First-principles data

Y$_{2}$PCl$_{3}$ [P4/mmm] by MACE-MPA-0 (machine-learned potential) -> bulk modulus 54 GPa
BaTi2SnO6 [Fm-3m] by SevenNet-0 (machine-learned potential) -> bulk modulus 163 GPa
Li2PbO2 [C2/c] by SevenNet-l3i5 (machine-learned potential) (remark: doubtful: it relaxed to a cell whose proportions differ from the given one's by over 8%) -> bulk modulus 35 GPa
SrSe [Fm-3m], on the lattice of SrTe by DFT (PBEsol) -> bulk modulus 18 GPa; vs expt.: unstrained SrSe (NaCl type, Fm-3m): bulk modulus = 43 GPa (mean cation polyhedral modulus, equals crystal's by symmetry)
WC-type TaC [P$\bar{6}$m2] by DFT (PBEsol) -> bulk modulus 310 GPa; vs expt.: TaC (Fm-3m): bulk modulus = 330 GPa (298 K, isothermal)
CoCuAl [I4mm] by PET-OMat-S (machine-learned potential) -> bulk modulus 152 GPa
ScInN$_{2}$ [P3m1] by PET-OMat-S+D3(BJ) (machine-learned potential) -> bulk modulus 185 GPa
L12 CoNi3 [Pm-3m] by DFT (r2SCAN) -> bulk modulus 225 GPa